Computed values

Zr2TiSSe5 (Cm) was studied in LDA, where its DOS near E_F (about ±0.2 eV) equals 0.180 states/eV per atom.

Within HSE06, trigonal N₂Zn₃ (P3̄m1, No. 164) is found to have a lowest zone-centre optic mode frequency (negative when imaginary) of -123.6 cm⁻¹.

tetragonal SnSr₄Te₅ (I4/mmm, No. 139) was studied in PBEsol (remark: doubtful), where its relative permittivity ε_r (electronic contribution, averaged over directions) equals 10.70 and its orientationally averaged refractive index in the long-wavelength limit equals 3.271.

cubic BC₄CuN₄ (P4̄3m, No. 215) (under biaxial strain of -2.4% in the (001) plane) was studied in r²SCAN, where its static ε_r equals 3.

Within r²SCAN, VAg3 (Pm-3m) (remark: without LO-TO splitting) is found to have a maximum zone-center phonon frequency (no LO-TO splitting) of 187 cm⁻¹.

Within PET-OMat-S (machine-learned potential), tetragonal RuTa₃ (P4/mmm, No. 123) is found to have a formation energy from the elements of -0.3 eV/atom.

orthorhombic Ag₂C₃Cs₂Si (Pmm2, No. 25) was studied in PBEsol, where its electron effective mass equals 0.58 mₑ.

L10 FePt was studied in PBEsol, where its crystallographic density D_x equals 15.54 g cm⁻³, its nearest-neighbor distance averaged over all atoms equals 2.658 Å, its lattice parameter a equals 2.684 Å, its lattice parameter c equals 3.722 Å and its ⟨d⟩ from the Fe site to its 12 NNs equals 2.667 Å. Experiment gives it a = 2.72, c = 3.72 Å (tetragonal, primitive tetragonal cell, X-ray powder diffraction). Experiment gives FePt (tetraferroplatinum, P4/mmm) a density of 15.07 g/cm³.

Within r²SCAN+D4, trigonal ordered Zn₀.₅Cd₀.₅Se (P3m1, No. 156) (superlattice period 4 + 4) is found to have an atomic volume of 25 Å3/atom.

Within r²SCAN, orthorhombic MoTi₃ (Immm, No. 71) (fixed V₃Mo cell) is found to have a calculated energy band gap of 0.0 eV.

Within r²SCAN, InAl2NAs2 (Imm2) (-1.5% biaxial strain in the (100) plane) is found to have an atomic volume of 19 Å3/atom.

Within PBEsol, trigonal AlCuNiZr (P3̄m1, No. 164) is found to have a DOS near E_F (about ±0.2 eV) of 0.527 states/eV per atom, a Voigt–Reuss–Hill shear modulus of 72.24 GPa, a VRH-averaged elastic modulus E of 186.7 GPa, a C11 of 259.4 GPa, a C12 of 102.2 GPa and a C13 of 94.04 GPa.